Simulation summary

Crystal & Symmetry & Method & Result \\
\hline
SrMgBi4O8 & Cm & HSE06+D3 & calculated band gap 3.00 eV \\
Cu8Al & I4/mmm & DFT (LDA) & density of states within about 0.2 eV of the Fermi level 0.316 states/eV per atom \\